Calculated properties

Compound; Symmetry; Theory; Result
Ba2AuAs; Fm-3m; r2SCAN+rVV10; ΔE(VB1–VB2) 0.66 eV
orthorhombic GdGa; Cmcm; r2SCAN meta-GGA; DOS at the Fermi level 0.65 per eV per atom
orthorhombic SrNi5B2; Immm; r2SCAN meta-GGA; "Sr 4d PDOS at E_F (states/eV/Sr atom) 0.16; Ni 3d PDOS at E_F (states/eV/Ni atom) 0.41; B 2p PDOS at E_F (states/eV/B atom) 0.23"
CuZnGaSe3; Cm; r2SCAN meta-GGA; "Pugh's ratio B/G 2.19; v_l 4.46 km/s; transverse acoustic velocity 2.38 km/s; mean acoustic wave velocity 2.66 km/s; θ_Debye 282 K; minimum lattice contribution to the thermal conductivity 0.65 W/mK"
tetragonal TiTaNb2; P4/mmm; r2SCAN meta-GGA; "Ti 3d PDOS at E_F (states/eV/Ti atom) 1.85; Ta 5d PDOS at E_F (states/eV/Ta atom) 0.99; Nb 4d PDOS at E_F (states/eV/Nb atom) 1.32"
monoclinic RbLiCaBr4; P2_1/m; r2SCAN+rVV10; "m_h* (∥ b) 0.60 m0; hole effective mass m_h* at 6° from the (100) normal 8.3 m0; hole eff. mass (6° from c) 14 m0"
CaFeSn(PO4)3; R3c; r2SCAN+U; ΔE to next VB (same spin) 0.02 eV
monoclinic Ba2CoN2; C2/m; r2SCAN shifted to the HSE06 gap; "theoretical excess of the optical onset over the energy gap 0.35 eV; E_onset (direct absorption, α = 10/μm) 1.69 eV; absorption coefficient at 589 nm from direct transitions 22 per μm; ideal PCE at 0.5 μm absorber thickness (direct transitions only) 24.7 %"